compound  space group  functional  remark  formation energy [eV/atom]
Zn2SnSe4  #111  AM05  -  -0.46
BaLaBS4  #12  WC  doubtful: it includes the strain energy of another functional's geometry  -1.71
Cs2MoBr5  #123  vdW-DF2  not the ground state  -1.50
TaGaSeCl4  C2  r²SCAN+rVV10  -  -1.21
Hf2AlC  R-3m  HSE06 hybrid DFT  -  -0.76
WPtS3Se  Cm  optB86b-vdW  doubtful: it includes the strain energy of another functional's geometry  -0.38
Hf4FeNi  #123  HSE06 hybrid DFT  -  -0.01
Rh3IrAl4  #123  optB88-vdW  -  -1.04
YTlSSe  #187  HSE06 hybrid DFT  -  -1.62
Al4N2AsSb  #25  HSE06 hybrid DFT  -  -0.48
LuTaN2  #194  MACE-MPA-0 (machine-learned potential)  -  -1.64
BaMgZnGa2  #119  MACE-MPA-0 (machine-learned potential)  -  -0.33